DFT results

compound	case	method	remark	result
hydroxylated wurtzite ZnO(10-10), with 3.0 terminal OH, 3.0 bridging OH and 3.0 H2O per nm²	Cl atom (bonded to Zn of the surface; accepting 2 H bonds from O) of reacted SiMe3Cl (split into C3H10OSi (with OH from the slab, with no bond to the surface) and Cl (on Zn)), coverage 0.75 per nm²	PBEsol ΔSCF on r²SCAN+rVV10 geometries	its lab check passed, but had no case like this; other products may be lower	Cl 2p3/2 binding energy (referenced to the vacuum level of the adsorbate-free surface, calibrated to one measured line) 203.38 eV
hydroxylated α-cristobalite SiO2(101) (single silanols, 4.9 OH/nm²)	Cl atom (in Cl3HSW; bonded to W; accepting 2 H bonds from O; one of 3 alike) of the adsorbed product of the step O-WCl4* + H2S → O-WCl3(SH)* + HCl (earlier: WCl5 binds at O-H and loses Cl as HCl), adsorbed at a surface density of 0.61 × 10¹⁴ per cm²	HSE06 ΔSCF on r²SCAN+rVV10 geometries	its lab check passed, but had no case like this; the product may have lower forms	Cl 2p3/2 binding energy (referenced to the vacuum level of the adsorbate-free surface, calibrated to one measured line) 205.22 eV
bare CoSi2(111), ending in a Si-Co-Si trilayer	Cl atom (bonded to Mo) of intact adsorbed MoCl5, coverage 0.91 per nm²	r²SCAN ΔSCF on r²SCAN+rVV10 geometries	its lab check passed, but had no case like this; at best metastable, as a reacted form is lower; a charge-transfer final state, so the main line may lie higher	Cl 2p3/2 core-level binding energy relative to EF (calibrated against one experimental peak) 197.24 eV
amorphous InGaZnO4 with an amorphous Al2O3 overlayer	added Cl atom (bonded to 2 Al at 2.36 to 2.42 Å with an angle of 109°; 0.3 Å into the amorphous Al2O3 from the interface) at an O vacancy with added 2 Cl (charge 0; 0.4 Å into the amorphous InGaZnO4 from the interface) in a stack	r²SCAN ΔSCF on HSE06 geometries	atoms' shifts narrowly missed their lab check; one small model of the interface; includes a wider rearrangement of the stack	core-level Cl 2p3/2 binding energy (on a scale that puts the mean O 1s line of the amorphous Al2O3 at 531 eV, calibrated to one measured line of each element) 198.87 eV